DFT results

tetragonal Sc$_{3}$Cu$_{2}$In (P4/mmm) was studied in LDA, where its density of states within about 0.4 eV of the Fermi energy equals 0.903 states/eV per atom.